First-principles data

Crystal & Symmetry & System & Theory & Remark & Result \\
\hline
Ti3Ge & Pm-3n & - & DFT-PBEsol & without LO-TO splitting & highest zone-center phonon frequency 331 cm⁻¹ \\
Mg$_{2}$YSi$_{2}$ & P4/mmm & biaxially strained by +1.6% in the (001) plane & HSEsol & without LO-TO splitting & highest zone-center phonon frequency 489 cm⁻¹ \\
AgCu2Al & I4/mmm & - & DFT-PBEsol & - & resistivity at 300 K 5.4 μΩ cm \\
Ba$_{3}$Sr$_{3}$SSe$_{3}$Te$_{2}$ & Cm & - & DFT-r2SCAN & - & formation energy -2.26 eV per atom \\
CsAuPbTe2 & Cmme & on the lattice of CsAuCdTe2 & sX-LDA & - & computed smallest direct gap 0.384 eV \\
TaIr$_{2}$Cu & I4/mmm & biaxially strained by -0.8% in the (001) plane & DFT-HSE06 & without LO-TO splitting & highest zone-center phonon frequency 212 cm⁻¹ \\
CoNi$_{7}$ & Fm$\bar{3}$m & at the lattice parameters of CoIr$_{7}$ & DFT (LDA) & - & net magnetic moment 0.82 μB per atom \\
V2Se & P4/nmm & - & DFT (LDA) & - & lowest optical phonon at the zone centre (negative if imaginary) 43.28 cm⁻¹ \\